Simulation summary

FeGaAl (P4/nmm) was studied in r2SCAN, where its magnetization M equals 0.00 μ_B/atom.
Within r2SCAN+rVV10, BeSnP2 (I-42d) is found to have a mean atomic volume of 19.7 Å³ per atom.